First-principles data

Calculations on an O atom (neighbours Ga at 1.83 Å (which has 4 O), In at 2.16 Å (5 O), In at 2.33 Å (6 O), In at 2.44 Å (5 O); 3.4 Å from the defect) at an O vacancy with one H 2.1 Å away (charge 0; as H on metal; the missing O was bonded to 2 In and 1 Zn; the metals nearest to the vacant site are In at 2.1 Å, In at 2.1 Å, Zn at 2.4 Å, Zn at 3.6 Å and Zn at 3.6 Å) in low-density amorphous InGaZnO4 (5.53 g/cm³) with DFT-r2SCAN (remark: not checked against measurements; a learned potential made the glass; the structure isn't a minimum in HSE06; it may ionize in a larger cell; this form is never the stable one in HSE06) yield a one-third of the trace of the ¹⁷O hyperfine tensor of -47.3 MHz, an oxygen-17 principal hyperfine parameter A of smallest magnitude of -41.8 MHz, an intermediate-magnitude ¹⁷O A-tensor principal component of -42.0 MHz and a largest-magnitude ¹⁷O A-tensor principal component of -58.1 MHz.